| formula | space group | theory | result | measured |
|---|---|---|---|---|
| Bi3TeS2 | P-3m1 | r2SCAN+rVV10 | density ρ 7.54 g/cm^3; formation energy with respect to competing phases 36 meV per atom; E<sub>coh</sub> per atom 3.01 eV per atom; DOS at the Fermi level 0.04 per eV per atom | - |
| TlBiS2 | R-3m | r2SCAN+rVV10 | density ρ 7.41 g/cm^3; formation energy with respect to competing phases -21 meV per atom; E<sub>coh</sub> per atom 3.26 eV per atom | - |
| Tl2MgCl2 | R-3m | rev-vdW-DF2 | density ρ 6.03 g/cm^3; formation energy with respect to competing phases 108 meV per atom; DOS at the Fermi level 0.42 per eV per atom | - |
| Y<sub>3</sub>ScZn<sub>4</sub> | #229 | r²SCAN | density ρ 5.49 g/cm^3; E<sub>coh</sub> per atom 3.15 eV per atom; DOS at the Fermi level 0.977 per eV per atom | - |
| cubic caesium silver antimony bromide | - | r2SCAN+rVV10 | density ρ 4.69 g/cm^3; formation energy with respect to competing phases -4 meV per atom; E<sub>coh</sub> per atom 2.88 eV per atom | - |
| CsGaOBr2 | P-4 | r²SCAN | density ρ 3.81 g/cm^3; formation energy with respect to competing phases 99 meV per atom; E<sub>coh</sub> per atom 3.51 eV per atom | - |
| LaHoZn2 | Fm-3m | r²SCAN | density ρ 7.43 g/cm^3; formation energy with respect to competing phases 30 meV per atom; DOS at the Fermi level 1.06 per eV per atom | - |
| Sm<sub>2</sub>CoAlO<sub>6</sub> | #14 | r2SCAN+U | density ρ 7.63 g/cm^3; formation energy with respect to competing phases -2 meV per atom | - |
| Nb2N | I41/amd | r²SCAN | density ρ 8.31 g/cm^3; E<sub>coh</sub> per atom 6.84 eV per atom; DOS at the Fermi level 0.435 per eV per atom | Nb2N (phase not stated): density = 8.08 g/cm³ |
| MgCo2B2 | I4/mmm | r²SCAN | density ρ 5.67 g/cm^3; formation energy with respect to competing phases -1 meV per atom; E<sub>coh</sub> per atom 4.92 eV per atom; DOS at the Fermi level 0.21 per eV per atom | - |
| thallium monoselenide (TlSe) | #164 | r²SCAN | density ρ 8.54 g/cm^3; E<sub>coh</sub> per atom 2.64 eV per atom; DOS at the Fermi level 0.465 per eV per atom | TlSe (tetragonal, I4/mcm): density = 8.15 g/cm³ |
| CsPd5BiS2 | Amm2 | r2SCAN+rVV10 | density ρ 8.14 g/cm^3; formation energy with respect to competing phases 76 meV per atom; E<sub>coh</sub> per atom 4.02 eV per atom; DOS at the Fermi level 0.36 per eV per atom | - |
| Ca<sub>2</sub>Ir<sub>3</sub>Al<sub>9</sub> | #63 | r²SCAN | density ρ 6.36 g/cm^3; formation energy with respect to competing phases -68 meV per atom; E<sub>coh</sub> per atom 4.94 eV per atom; DOS at the Fermi level 0.32 per eV per atom | - |
| NaLiZnBr4 | Pc | r2SCAN+rVV10 | density ρ 3.32 g/cm^3; formation energy with respect to competing phases 43 meV per atom; E<sub>coh</sub> per atom 2.88 eV per atom | - |
| Y<sub>2</sub>NbRu<sub>3</sub> | #194 | r²SCAN | density ρ 8.55 g/cm^3; formation energy with respect to competing phases -9 meV per atom; E<sub>coh</sub> per atom 5.96 eV per atom; DOS at the Fermi level 0.66 per eV per atom | - |
| NaVF<sub>6</sub> | #149 | r²SCAN | density ρ 2.84 g/cm^3; formation energy with respect to competing phases -98 meV per atom; E<sub>coh</sub> per atom 4.41 eV per atom | - |
| chalcopyrite lithium selenogallate | - | r²SCAN | density ρ 4.17 g/cm^3; formation energy with respect to competing phases -83 meV per atom; E<sub>coh</sub> per atom 3.43 eV per atom | LiGaSe2 (Pna21): density = 4.24 g/cm³ (single crystal, calculated from X-ray cell) |
| Li15Cu8Si6 | P-3 | BEEF-vdW | density ρ 3.19 g/cm^3; DOS at the Fermi level 0.31 per eV per atom | - |
| YRh3Si2 | P6/mmm | r2SCAN+rVV10 | density ρ 7.98 g/cm^3; formation energy with respect to competing phases 49 meV per atom; E<sub>coh</sub> per atom 6.32 eV per atom; DOS at the Fermi level 0.25 per eV per atom | - |
| La<sub>2</sub>Zr<sub>3</sub>O<sub>9</sub> | #165 | r²SCAN | density ρ 5.63 g/cm^3; E<sub>coh</sub> per atom 7.30 eV per atom | - |
| KSc(SO<sub>4</sub>)<sub>2</sub> | #12 | r²SCAN | density ρ 2.58 g/cm^3; formation energy with respect to competing phases -22 meV per atom; E<sub>coh</sub> per atom 5.00 eV per atom | density = 2.58 g/cm³ (monoclinic, KFe(SO4)2 type, X-ray density) |
| AgNb<sub>2</sub>O<sub>4</sub>Br<sub>3</sub> | #35 | r2SCAN+rVV10 | density ρ 5.28 g/cm^3; E<sub>coh</sub> per atom 5.22 eV per atom; DOS at the Fermi level 0.114 per eV per atom | - |
| PtRhSI<sub>5</sub> | #2 | r2SCAN+rVV10 | density ρ 6.61 g/cm^3; formation energy with respect to competing phases 32 meV per atom; E<sub>coh</sub> per atom 3.07 eV per atom | - |
| Sr<sub>2</sub>Cd<sub>2</sub>SbAs<sub>2</sub> | #12 | r2SCAN+rVV10 | density ρ 5.76 g/cm^3; E<sub>coh</sub> per atom 3.10 eV per atom | - |
| Sr<sub>2</sub>RhTaO<sub>6</sub> | #87 | r²SCAN | density ρ 7.37 g/cm^3; formation energy with respect to competing phases -32 meV per atom; E<sub>coh</sub> per atom 6.15 eV per atom | - |
| ZnSi<sub>2</sub>O<sub>5</sub> | #67 | r²SCAN | density ρ 2.85 g/cm^3; E<sub>coh</sub> per atom 5.78 eV per atom | - |
| Pt2IrO6 | C2/m | r²SCAN | density ρ 11.21 g/cm^3; formation energy with respect to competing phases 44 meV per atom; E<sub>coh</sub> per atom 4.64 eV per atom | - |
| Hg<sub>3</sub>Ge<sub>3</sub>Si<sub>5</sub>O<sub>17</sub> | #1 | r²SCAN | density ρ 4.47 g/cm^3; formation energy with respect to competing phases 34 meV per atom; E<sub>coh</sub> per atom 5.23 eV per atom | - |
| BiMg<sub>2</sub>GaTe<sub>2</sub> | #194 | optB86b-vdW | density ρ 4.97 g/cm^3; DOS at the Fermi level 0.37 per eV per atom | - |
| Ca<sub>2</sub>Pb<sub>7</sub>F<sub>18</sub> | #136 | GGA-PBEsol | density ρ 7.10 g/cm^3 | - |
| zinc(II) hydroxide (Zn(OH)<sub>2</sub>) | #4 | rev-vdW-DF2 | density ρ 3.82 g/cm^3; formation energy with respect to competing phases 46 meV per atom | Zn(OH)2 (P212121): density = 3.082 g/cm³ |
| Ba2Ag3Ge5 | P-4m2 | GGA-PBE | density ρ 6.75 g/cm^3; formation energy with respect to competing phases 21 meV per atom; E<sub>coh</sub> per atom 3.33 eV per atom; DOS at the Fermi level 0.35 per eV per atom | - |